Calculated properties

Crystal; Space group; Case; Method; Remark; Result
bulk LiF; Fm-3m; etch reaction LiF(s) + PEt3(g) → LiF(PEt3)(g); ωB97M-V//r²SCAN+rVV10; only r2SCAN+rVV10 has a lab check's verdict; overall reaction energy per atom removed 2.18 eV
gallium(III) nitride; -; B–Be complex (B_Ga–Be_Ga), charge 0, spin 1/2, about Cs symmetry, nucleus: N with 1 B at 1.67 Å and 3 Ga at 1.98 to 2.00 Å, 2.51 Å from the atom with the most spin; r²SCAN on HSE06 geometries; in a test radical the isotropic part was over 25% off the all-electron value; "isotropic ¹⁴N hyperfine coupling a 18.8 MHz; axial ¹⁴N hyperfine coupling b (A∥ = a + 2b) 4.96 MHz"
tetragonal diplatinum silicide; I4/mmm; freestanding [110]-oriented nanowire, 0.92 nm in diameter,, 24 atoms per unit cell, composition Pt16Si8; PBEsol on rescaled r²SCAN geometries; this method missed its lab check on elements' work functions; work function 5.04 eV
Mo/o-Hf0.5Zr0.5O2/Mo stack in short circuit ((001)-oriented Pca2_1 film, (110)-oriented metal); -; 8 cation planes thick, ordered alloy, bcc Mo strained to fit the film, abrupt single-domain model, polarization counted from cubic fluorite, with 1/2 O removed and 1/2 F added for each outermost cation at its top interface, polarized toward the top interface; RPBE on r²SCAN+rVV10 geometries; not checked against measurements; out-of-plane electric field in the film (negative if it opposes the polarization) 0.3 MV/cm
the gas-phase dissociative electron attachment e⁻ + Mg(NMe2)2 → Mg(NMe2) + NMe2⁻; -; -; CCSD(T)//ωB97X-D3(BJ); not checked against measurements; thermochemical threshold energy at 0 K 2.45 eV
clean amorphous Al2O3 surface; -; "surface O atom (bonded to 3 Al; 3.2 Å below the adsorbate-free surface's top heavy atom) beside reacted EtOH (split into C2H5O (on Al) and H (on O)), at a coverage of 0.90/nm²"; PBEsol ΔSCF on r²SCAN+rVV10 geometries; "one small patch, and a learned potential made the glass; other products may be lower"; "core-level O 1s binding energy (from the vacuum level of the adsorbate-free surface, calibrated to one measured line) 537.07 eV; core-level O 1s binding-energy shift (relative to the substrate's own line) 0.18 eV"
nitrogen vacancy near the interface of (0001)-oriented Al0.25Ga0.75N with Al2O3; -; Al2O3/Al0.25Ga0.75N interface 1, gallium-polar (0001) orientation of the Al0.25Ga0.75N, 1.5 Å into the Al0.25Ga0.75N; TASK; "one site in one model; one charge is only metastable; the same calculation in HSE06 missed its lab check"; "transition level above valence band of Al0.25Ga0.75N (-1/-2) 4.01 eV; transition level above valence band of Al0.25Ga0.75N (-2/-3) 3.98 eV"
hydroxylated (101) face of α-cristobalite SiO2 with 4.9 OH nm⁻² present as single silanols; -; "band of the bend of OH bonded to Si (mixed with the Si-O stretch of OH bonded to Si; motion of the slab's own bonds; the highest in wavenumber of 3 such; one mode per cell) at the reacting site after the step Ta-O-H* + HfCl4 → Ta-O-HfCl3* + HCl (earlier: TaCl5 binds at O-H and loses Cl as HCl, then H2O replaces the grafted group's Cl with OH, releasing HCl (four times)), cell covering 1.6 square nanometres"; PBEsol; "not checked against measurements; the product may have lower forms"; infrared intensity (per cell, field normal to the surface) 120 km/mol